Calculated properties

Mg6S5Se (P-3m1) | r²SCAN | electron effective mass 0.34 electron masses
BaInGa3 (I-4m2), +1% biaxial strain in the (001) plane | GGA-PBEsol | density of states within about 0.2 eV of the Fermi level 0.263 states/eV per atom | energy relative to the unstrained cell 0.954 meV/atom | mean in-plane stress, positive in tension 0.686 GPa
TaAgGa2 (P4/mmm, tetragonal) | OFR2 | formation energy -0.04 eV per atom
Cu3AgCl4 (I-42m, tetragonal), +1.6% biaxial strain parallel to (001), zero out-of-plane strain | HSEsol | calculated band gap 2.08 eV